Computed values

- Si(SiH₃)₂(OH)-H + HF₂⁻ + NH₄⁺ (aq), Si-H bond cleavage (Si cluster), explicit solvation by 3 extra waters, 1 molar etchant in preassociated form, associative channel: B3LYP-D4/C-PCM (remark: this method missed its lab check) free energy difference at 25 °C between the two points that fix the ωB97M-V barrier (upper minus lower) 78.5 kJ mol⁻¹
- wet-etch step in which aqueous F⁻ breaks the Sc-O bond of the Sc₂O₃ cluster model ScCl₂(H₂O)-OSc(OH)₂(H₂O), with 3 extra explicit water molecules and 1 M etchant, route where the new group first attaches to the metal: B3LYP-D4/C-PCM (remark: this method missed its lab check; another path, with a much lower barrier, may be taken instead; the metal has fewer neighbors than in many solids, so may react far more easily than its film; the metal may hold too few waters; ωB97M-V's barriers on metals are below measured ones; forms with a further bridge, which can be much lower, were left out) free energy difference at 25 °C between the two points that fix the ωB97M-V barrier (upper minus lower) 50.7 kJ mol⁻¹
- HfF₃-NHHf(OH)₃ + H₂O₂ reaction (aq, Hf–N cleavage, O–O retained, cluster model of oxidized Hf nitride surface), with 3 extra explicit water molecules and 1 M etchant, route where the new group first attaches to the metal: B3LYP-D4/C-PCM (remark: this method missed its lab check; the metal has fewer neighbors than in many solids, so may react far more easily than its film; the metal may hold too few waters; ωB97M-V's barriers on metals are below measured ones; forms with a further bridge, which can be much lower, were left out) free energy difference at 25 °C between the two points that fix the ωB97M-V barrier (upper minus lower) 57.7 kJ mol⁻¹
- the aqueous cleavage of the Si-O bond of Si(OH)3-OSi(OH)2F (a cluster model of SiO2) by acid hydrolysis with H3O⁺, 3 further explicit waters, etchant at 1 mol/L, associative path: B3LYP-D4/C-PCM (remark: this method missed its lab check; a structure keeps a stray imaginary mode; probably too high, as the hydronium must stay beside the bond) free energy difference at 25 °C between the two points that fix the ωB97M-V barrier (upper minus lower) 98.4 kJ mol⁻¹
- OH⁻-induced splitting of SiF₃-NHCH₃ (SiCN model cluster) at its Si–N bond under aqueous conditions, 3 additional explicit H₂O, etchant at 1 mol L⁻¹, associative reaction path: B3LYP-D4/C-PCM (remark: this method missed its lab check; ωB97M-V's Si-N barriers are far below those from measured etch rates) free energy difference at 25 °C between the two points that fix the ωB97M-V barrier (upper minus lower) 30.8 kJ mol⁻¹
- HCl-induced splitting of AlCl₂(H₂O)-SbH₂ (AlSb model cluster) at its Al–Sb bond under aqueous conditions, 3 additional explicit water molecules, 1 M preassociated etchant, direct pathway without adduct formation: B3LYP-D4/C-PCM (remark: this method missed its lab check; the metal has fewer neighbors than in many solids, so may react far more easily than its film; the metal may hold too few waters; ωB97M-V's barriers on metals are below measured ones) free energy difference at 25 °C between the two points that fix the ωB97M-V barrier (upper minus lower) 56.3 kJ mol⁻¹
- HF-induced splitting of GeH₂(SiH₃)-SiH₃ (SiGe model cluster) at its Ge–Si bond under aqueous conditions, reactants plus 2 explicit H2O, etchant conc. 1 M, direct non-adduct route: B3LYP-D4/C-PCM (remark: this method missed its lab check; ωB97M-V's barriers for Ge and SiGe are far above those from measured etch rates) free energy difference at 25 °C between the two points that fix the ωB97M-V barrier (upper minus lower) 199.7 kJ mol⁻¹
- cleavage of SiH₂(SiH₃)-H at the Si-H bond by HF in the presence of H₃O⁺ in aqueous solution, as a model of silicon, 3 additional explicit water molecules, 1 M preassociated etchant, direct pathway without adduct formation: B3LYP-D4/C-PCM (remark: this method missed its lab check) free energy difference at 25 °C between the two points that fix the ωB97M-V barrier (upper minus lower) 112.4 kJ mol⁻¹
- OH⁻-induced splitting of WO₂(OH)-OWO₂OH (WO₃ model cluster) at its W–O bond under aqueous conditions, hydrolysis reaction, 3 additional explicit waters, etchant concentration 1 mol/L: B3LYP-D4/C-PCM (remark: this method missed its lab check; the vibrations don't confirm a saddle; the metal has fewer neighbors than in many solids, so may react far more easily than its film; the metal may hold too few waters; ωB97M-V's barriers on metals are below measured ones; forms with a further bridge, which can be much lower, were left out) free energy difference at 25 °C between the two points that fix the ωB97M-V barrier (upper minus lower) 49.3 kJ mol⁻¹
- rupture of the Si–N linkage of Si(NH₂)₂(OH)–NHSiH₃ (a molecular model of silicon nitride) on reaction with the F⁻ ion in water, 2 additional explicit H₂O, etchant at 1 mol L⁻¹, associative reaction path: B3LYP-D4/C-PCM (remark: this method missed its lab check; ωB97M-V's Si-N barriers are far below those from measured etch rates) free energy difference at 25 °C between the two points that fix the ωB97M-V barrier (upper minus lower) 78.3 kJ mol⁻¹
- NH₂O⁻-induced rupture of the Si–H bond of SiH₃-H in aqueous media, 3 additional explicit H₂O, etchant at 1 mol L⁻¹, associative reaction path: B3LYP-D4/C-PCM (remark: this method missed its lab check) free energy difference at 25 °C between the two points that fix the ωB97M-V barrier (upper minus lower) 78.2 kJ mol⁻¹
- Si-Si scission by NH₃(aq) (Si model cluster: Si(SiH₃)₂(OH)-SiH₃), 3 additional explicit H₂O, etchant at 1 mol L⁻¹, associative reaction path: B3LYP-D4/C-PCM (remark: this method missed its lab check; rough, as its top isn't a saddle) free energy difference at 25 °C between the two points that fix the ωB97M-V barrier (upper minus lower) 123.2 kJ mol⁻¹
- wet-chemical step in which aqueous OH⁻ breaks the Si-Cl bond on post-halogen-etch silicon (modeled as the cluster Si(SiH₃)₃-Cl), etchant at 1 mol/L, no additional explicit waters, direct adduct-free path: B3LYP-D4/C-PCM (remark: this method missed its lab check; rough, as its top isn't a saddle; with so few waters the barrier may be far off) free energy difference at 25 °C between the two points that fix the ωB97M-V barrier (upper minus lower) 22.5 kJ mol⁻¹
- the aqueous cleavage of the Si-N bond of SiF3-NHBH2 (a cluster model of SiBN) by acid hydrolysis with H3O⁺, 3 further explicit waters, etchant at 1 mol/L, associative path: B3LYP-D4/C-PCM (remark: this method missed its lab check; probably too high, as the hydronium must stay beside the bond; ωB97M-V's Si-N barriers are far below those from measured etch rates) free energy difference at 25 °C between the two points that fix the ωB97M-V barrier (upper minus lower) 92.8 kJ mol⁻¹
- silicon nitride wet-etch step in which aqueous H₃O⁺ breaks the Si-N bond of the model cluster SiF₃-N(SiH₃)₂ by acid hydrolysis, 4 additional explicit H₂O, etchant at 1 mol L⁻¹, associative reaction path: B3LYP-D4/C-PCM (remark: this method missed its lab check; probably too high, as the hydronium must stay beside the bond; ωB97M-V's Si-N barriers are far below those from measured etch rates) free energy difference at 25 °C between the two points that fix the ωB97M-V barrier (upper minus lower) 51.5 kJ mol⁻¹
- HF-induced splitting of In(OH)₂(H₂O)-PH₂ (InP model cluster) at its In–P bond under aqueous conditions, with 4 extra explicit water molecules and 1 M etchant, route where the new group first attaches to the metal: B3LYP-D4/C-PCM (remark: this method missed its lab check; the metal has fewer neighbors than in many solids, so may react far more easily than its film; the metal may hold too few waters; ωB97M-V's barriers on metals are below measured ones) free energy difference at 25 °C between the two points that fix the ωB97M-V barrier (upper minus lower) 78.0 kJ mol⁻¹